DFT results

r2SCAN gives Sc4MgGa5 (P4/mmm) a nearest neighbours (Mg–Ga) of 2.85 Å and a nearest neighbours (Sc–Ga) of 2.89 Å.
r2SCAN gives tetragonal Ag<sub>3</sub>NiHf<sub>2</sub> (No. 99) a volume of 17.3 Å³ per atom.
r2SCAN predicts that rhombohedral MgY<sub>3</sub>Ca<sub>3</sub>S<sub>8</sub> (No. 166) has an electrons per atom (filled shells, Y 4d) of 1.9, an electrons per atom (filled shells, S 3p) of 5.1 and a band centre from the Fermi level (filled shells, S 3p) of -4.29 eV.
r2SCAN gives Li4RhHfO6 (C2) a net moment of 0.08 μB per atom.
r2SCAN predicts that cubic In<sub>2</sub>ScY (No. 225) has an interband ε2 (0.5 eV) of 26, an interband ε2 (0.75 eV) of 24, an interband ε2 (1 eV) of 40, an interband ε2 (1.25 eV) of 41, an interband ε2 (1.5 eV) of 31 and an interband ε2 (2 eV) of 23.
r2SCAN+rVV10 gives trigonal NbHg<sub>2</sub>F<sub>6</sub> (No. 162) a daylight through a 10 nm film of 95 %, a width of hyperbolic range of 1.38 eV and a mean interband ε2 from 800 to 2500 nm of 0.00.
r2SCAN predicts that K2MoO3S (C2/m) has an electrons per atom (filled shells, K 3p) of 6.0, a band centre from the valence band top (filled shells, K 3p) of -12.12 eV, an electrons per atom (filled shells, Mo 4d) of 3.7, a band centre from the valence band top (filled shells, Mo 4d) of -4.01 eV, an electrons per atom (filled shells, O 2p) of 4.8 and a band centre from the valence band top (filled shells, O 2p) of -2.68 eV.
r2SCAN gives orthorhombic AlRb<sub>2</sub>H<sub>2</sub>F<sub>3</sub> (No. 65) an electrons per atom (filled shells, Rb 4p) of 6.0, a band centre from the valence band top (filled shells, Rb 4p) of -9.33 eV, an electrons per atom (filled shells, Al 3p) of 1.0, a band centre from the valence band top (filled shells, Al 3p) of -2.94 eV, an electrons per atom (filled shells, H 1s) of 1.4 and a band centre from the valence band top (filled shells, H 1s) of -0.59 eV.
r2SCAN gives tetragonal In<sub>4</sub>Ag<sub>3</sub>Ba (No. 123) a colour CIELAB (L*) of 86, a colour CIELAB (a*) of 1, a colour CIELAB (b*) of 0.00 and a colour CIELAB (C*) of 1.
r2SCAN predicts that CaCuTi(PO4)3 (R3c) has a bulk modulus of 132 GPa.
r2SCAN+rVV10 predicts that beta-V<sub>2</sub>O<sub>5</sub> has an elastic constant (C11) of 197 GPa, an elastic constant (C12) of 70.0 GPa, an elastic constant (C13) of 17.6 GPa, an elastic constant (C22) of 284 GPa, an elastic constant (C23) of 39.5 GPa and an elastic constant (C33) of 49.0 GPa.
r2SCAN predicts that orthorhombic GaCa<sub>2</sub>N (No. 63) has a plasma frequency of 2.66 eV, a rms Fermi velocity of 4.14 ×10⁵ m/s, a resistivity times mean free path of 32.5 ×10⁻¹⁶ Ω m², a lowest plasma frequency of 1.06 eV, a highest plasma frequency of 3.53 eV and a resistivity times mean free path along best axis of 21.0 ×10⁻¹⁶ Ω m².